Computed values

1. PdAg (space group Pmmn, orthorhombic): PBEsol+DMFT maximum dynamically screened moment of a d shell in the paramagnetic state 0.021 Bohr magnetons, largest instantaneous d-shell magnetic moment 0.597 Bohr magnetons, quasiparticle mass renormalization 1.046
2. ZrV5N6 (space group P-3m1, trigonal): PBEsol+DMFT maximum dynamically screened moment of a d shell in the paramagnetic state 0.508 Bohr magnetons, largest instantaneous d-shell magnetic moment 1.803 Bohr magnetons, quasiparticle mass renormalization 1.607
3. PtPd2 (space group P-3m1, trigonal): PBEsol+DMFT maximum dynamically screened moment of a d shell in the paramagnetic state 0.100 Bohr magnetons, largest instantaneous d-shell magnetic moment 0.727 Bohr magnetons, quasiparticle mass renormalization 1.119
4. LaCoGe (space group P4/nmm): PBEsol+DMFT maximum dynamically screened moment of a d shell in the paramagnetic state 0.637 Bohr magnetons, largest instantaneous d-shell magnetic moment 1.539 Bohr magnetons, quasiparticle mass renormalization 2.183
5. NiSnP (space group F-43m, cubic): PBEsol+DMFT maximum dynamically screened moment of a d shell in the paramagnetic state 0.054 Bohr magnetons, largest instantaneous d-shell magnetic moment 0.964 Bohr magnetons, quasiparticle mass renormalization 1.114
6. MnHfF6 (space group R-3, rhombohedral): PBEsol+DMFT maximum dynamically screened moment of a d shell in the paramagnetic state 4.915 Bohr magnetons, largest instantaneous d-shell magnetic moment 4.923 Bohr magnetons
7. CoMn3Ni4 (space group P4/mmm), +2.4% uniaxial strain along [110]: PBEsol+DMFT (remark: not the ground state) maximum dynamically screened moment of a d shell in the paramagnetic state 2.426 Bohr magnetons, largest instantaneous d-shell magnetic moment 2.940 Bohr magnetons
8. ScVO4 (space group Cmcm): PBEsol+DMFT maximum dynamically screened moment of a d shell in the paramagnetic state 0.062 Bohr magnetons, largest instantaneous d-shell magnetic moment 1.472 Bohr magnetons